Calculated properties

When the band of the Ge-H stretch of GeH2 bonded to two Si (the higher in wavenumber of 2 such; one mode per cell) at the reacting site before the step H* + H* → H2(g) (with both atoms from the first of two neighbouring top atoms that aren't dimerised (SiH-H and GeH-H); each site atom also has an outer H) on H-covered Si(001)-2×1 (2.4 nm² cell) is calculated with r2SCAN+rVV10, the average bond length for the stretching mode is 1.530 Å and the Cartesian IFC between the bonded atoms in the bond direction is 15.6 eV/Å².
We ran rev-vdW-DF2 on the band of the O-H stretch of hydrogen-bonded OH bonded to Si (the 2nd highest in wavenumber of 3 such; one mode per cell) at the reacting site before the step O-H* + O-SiMe2(NMe2)* → (O)2SiMe2* + HNMe2 (earlier: SiMe2(NMe2)2 binds at O-H and loses NMe2 as HNMe2) on amorphous SiO2 with 4.1 OH per nm² (1.5 nm² cell) (remark: one small patch, and a learned potential made the glass) and found that its average bond length for the stretching mode is 0.991 Å.
We ran rev-vdW-DF2 on the band of the antisymmetric C-H stretch of CH3 bonded to Si (6 modes per cell) at the reacting site after the step O-H* + SiMe3Cl → O-SiMe3* + HCl on hydroxylated (0001) surface of α-Al₂O₃ at a bridging OH coverage of 15.3 nm⁻² (simulation cell of 1.4 nm²) (remark: the product may have lower forms) and found that its average bond length for the stretching mode is 1.103 Å.
We ran rev-vdW-DF2 on the band of the Hf-Cl stretch of Cl bonded to Hf (the higher in wavenumber of 2 such; one mode per cell) at the reacting site after the step O-H* + HfCl4 → O-HfCl3* + HCl on Ge(100)-(2×1) with coadsorbed OH and H (one pair per dimer, all OH along one edge of the dimer row) (simulation cell of 1.3 nm²) (remark: the product may have lower forms) and found that its average bond length for the stretching mode is 2.341 Å.